Calculations on triisobutylaluminium adsorbed on a full inhibitor layer of (dimethylamino)trimethylsilane (bound by SiMe3(NMe2) → SiC5H14N* + ½ H2; 2.0 per nm²), less one molecule per cell, on bare W(110) surface (supercell area of 1.48 nm²) with rev-vdW-DF2//r2SCAN+rVV10 (remark: not checked against measurements) yield an energy change on adsorption of the intact molecule (negative if bound) of -1.67 eV.

Calculations on the reaction O-H* + ZrCp(NMe2)3 → O-Zr(C5H5)(NMe2)2* + HNMe2 (ZrCp(NMe2)3 = (cyclopentadienyl)tris(dimethylamido)zirconium) at a full inhibitor layer of (dimethylamino)trimethylsilane (bound by SiMe3(NMe2) + H* → SiC3H9* + C2H7N; 2.5 per nm²) on amorphous HfO₂ surface bearing 6.7 OH groups per nm² (at a gas pressure of 10 Pa, in a 1.19 nm² simulation cell) with transition-state theory on rev-vdW-DF2//r2SCAN+rVV10 (remark: not checked against measurements; a surface atom is drawn up, over an unknown barrier; an unconfirmed saddle; one patch of a glass that a learned potential made; with estimated vibrations) yield an activation energy of the reaction from the adsorbed state, from the local Arrhenius slope at 250 °C of 2.11 eV, a log10(k/s⁻¹) from the adsorbed state at 250 °C of -10.6, a log10 of the reverse rate constant in s⁻¹ at 250 °C of 5.1 and a log10 of the reaction probability at 250 °C of -24.2.

With transition-state theory on r2SCAN+rVV10, we obtain for bis(cyclopentadienyl)dimethylhafnium adsorbed on a full inhibitor layer of 3-hexyne (bound by hexyne → C6H9* + ½ H2; 2.7 per nm²), less one molecule per cell, on bare Cu(111) surface (at a gas pressure of 10 Pa, in a 1.48 nm² simulation cell) (remark: not checked against measurements; with estimated vibrations) a log10 θ_mol,eq (fractional, non-reactive) at 250 °C of -5.2.

Calculations on the reaction Ru(EtCp)* + H2 → RuH(EtCp)* + H* (with that H on an atom that held the fragment) on a-Ta₂O₅ (4.7 OH/nm²) bearing O-Ru(EtCp)* formed by O-H* + Ru(EtCp)(NC4H4) → O-Ru(EtCp)* + C4H4NH (supercell area of 1.27 nm²) with rev-vdW-DF2//r2SCAN+rVV10 (remark: not checked against measurements; one patch of a glass that a learned potential made; the slab has a lower form) yield an activation barrier from the adsorbed state of 1.23 eV, an apparent activation energy relative to the separated reactants of 0.92 eV and an E(adsorbed products) − E(separated reactants) of 0.33 eV.